With r2SCAN+rVV10, we obtain for the band of the symmetric Si-C stretch of CH3 bonded to Si (mixed with the symmetric Si-O stretch of O bonded to two Si; one mode per cell) at the reacting site before the step O-SiMe3* + AlMe3 → O-AlMe2* + SiMe4 (earlier: SiMe3(NMe2) binds at O-H and loses NMe2 as HNMe2) on Q³ α-cristobalite SiO2(101) surface (4.9 SiOH nm⁻²) (1.6 nm² per periodic cell) (remark: such values missed their lab check in r2SCAN+rVV10; less sure, as it couples to atoms that were held) a harmonic vibrational wavenumber ν̃ of 600 cm^-1 and a harmonic wavenumber after deuteration (H → D) of 545 cm^-1.